[r²SCAN] HfNbCoSi2 in C2/m: mean density of states in a window of roughly ±0.2 eV centred on EF = 0.536 states/eV per atom
[AM05] YCo2Si2 in I4/mmm, at 5 GPa: mean density of states in a window of roughly ±0.2 eV centred on EF = 0.550 states/eV per atom
[LDA] ZrCoGe2 in P4/nmm: mean density of states in a window of roughly ±0.2 eV centred on EF = 0.541 states/eV per atom
[vdW-DF] TaCoIr in Cmcm, on the lattice of TaCoNi: mean density of states in a window of roughly ±0.2 eV centred on EF = 0.778 states/eV per atom
[r²SCAN] Sn3CoBa in #107, [110], [001] shear strain component = +3.6%: mean density of states in a window of roughly ±0.2 eV centred on EF = 0.492 states/eV per atom, ΔE vs. the undeformed cell = 3.156 meV/atom, stress in shear = 1.109 GPa
[LDA] Zr3Se2Te4 in P-3m1, -2.25% biaxial strain in the (0001) plane: mean density of states in a window of roughly ±0.2 eV centred on EF = 0.307 states/eV per atom, ⟨σ∥⟩ (tension positive) = -2.587 GPa
[vdW-DF-cx] Zr3Se in #63: mean density of states in a window of roughly ±0.2 eV centred on EF = 0.638 states/eV per atom
[r²SCAN] CuNpPO in #129: mean density of states in a window of roughly ±0.2 eV centred on EF = 0.419 states/eV per atom, spin polarization near the Fermi level = 89.03 %, highest spin moment of any atom = 3.156 μB
[PBEsol+SOC] UV2 in Fd-3m, +1.5% uniaxial strain along [001]: mean density of states in a window of roughly ±0.2 eV centred on EF = 1.911 states/eV per atom, ΔE vs. the undeformed cell = 1.898 meV/atom, applied uniaxial stress (σ > 0 for tension) = 2.503 GPa
[PBEsol] CuScSr2O6 in #225: mean density of states in a window of roughly ±0.2 eV centred on EF = 0.564 states/eV per atom
[OFR2] Ni5IrTaTi in #25 (remark: doubtful): mean density of states in a window of roughly ±0.2 eV centred on EF = 0.360 states/eV per atom
[r²SCAN] Pt3ZrGe4 in #6: mean density of states in a window of roughly ±0.2 eV centred on EF = 0.503 states/eV per atom
[GAM] PbAu3Sr in #129: mean density of states in a window of roughly ±0.2 eV centred on EF = 0.430 states/eV per atom
[r²SCAN] Pd2Co3Ni2 in #12: mean density of states in a window of roughly ±0.2 eV centred on EF = 0.801 states/eV per atom, spin polarization near the Fermi level = -69.98 %, highest spin moment of any atom = 2.036 μB
[PBEsol] Ni2IrW in #139, lattice parameters set to WCoNi2 values: mean density of states in a window of roughly ±0.2 eV centred on EF = 0.657 states/eV per atom, Fermi-surface average of vF = 3.960 10⁵ m/s, highest spin moment of any atom = 0.000 μB
[OFR2] SnAgZr in #139, lattice parameters set to ZrAgGe values: mean density of states in a window of roughly ±0.2 eV centred on EF = 0.283 states/eV per atom
[HSE06] In4N2AsSb in P-4m2, +1% uniaxial strain along [100]: mean density of states in a window of roughly ±0.2 eV centred on EF = 0.154 states/eV per atom
[PBEsol] Al4FeTi3 in #123: mean density of states in a window of roughly ±0.2 eV centred on EF = 0.960 states/eV per atom
[WC] LaPtPb2Si in I4mm, +2.4% uniaxial strain along [110]: mean density of states in a window of roughly ±0.2 eV centred on EF = 0.321 states/eV per atom
[PBEsol] Al3Mo2 in #139, +2.4% (001) biaxial strain, out-of-plane dimension fixed: mean density of states in a window of roughly ±0.2 eV centred on EF = 0.524 states/eV per atom, ΔE vs. the undeformed cell = 16.86 meV/atom, ⟨σ∥⟩ (tension positive) = 7.058 GPa
[r²SCAN] NpAsTe in #129, under uniaxial strain of +3% in the [001] direction, other dimensions fixed: mean density of states in a window of roughly ±0.2 eV centred on EF = 1.398 states/eV per atom, spin polarization near the Fermi level = 89.69 %, highest spin moment of any atom = 3.637 μB
[MS-B86bl] Cu4Al3 in #139: mean density of states in a window of roughly ±0.2 eV centred on EF = 0.190 states/eV per atom
[TASK] ZrNiGeAs in #129, 8 GPa (remark: doubtful: the run may have ended in a false, metastable or unconverged electronic or spin state): mean density of states in a window of roughly ±0.2 eV centred on EF = 0.686 states/eV per atom, spin polarization near the Fermi level = -19.08 %, highest spin moment of any atom = 0.132 μB
[rMS-RPBEl] MgZnGaAl2 in I4mm: mean density of states in a window of roughly ±0.2 eV centred on EF = 0.239 states/eV per atom